First-principles data

Crystal  Space group  System  Functional  Result  experiment
SrSnOTe  Pnma  holes  r²SCAN + SOC  Seebeck coefficient at 900 K (doping 1e+18 per cm³) 604 μV/K; Seebeck coefficient at 900 K (doping 1e+19 per cm³) 413 μV/K; Seebeck coefficient at 900 K (doping 1e+20 per cm³) 222 μV/K; Seebeck coefficient at 900 K (doping 1e+21 per cm³) 64 μV/K  -
Cu2HgSnTe4  I-42m  -  r²SCAN+rVV10  thermal expansion at 300 K (a) 10.6 ppm/K; thermal expansion at 300 K (b) 10.6 ppm/K; thermal expansion at 300 K (c) 7.0 ppm/K  -
TeSe  No. 1  at 600 K  r²SCAN+rVV10  lattice thermal conductivity 0.82 W/(m K); isotopically pure lattice thermal conductivity 0.82 W/(m K); lattice thermal conductivity in 100 nm grains 0.70 W/(m K); lattice thermal diffusivity 0.60 mm²/s; isochoric heat capacity 1.36 MJ/(m³ K); heat capacity weighted anharmonic linewidth percent of frequency 6.4  -
GdAlO3  No. 167  -  r2SCAN meta-GGA  highest mode slope 5.5 cm-1/GPa; highest mode Gruneisen parameter 1.49; least Gruneisen parameter of modes from 50 cm-1 0.22; bulk modulus 210 GPa  GdAlO3 (perovskite, Pnma): bulk modulus = 203 GPa (isotropic aggregate)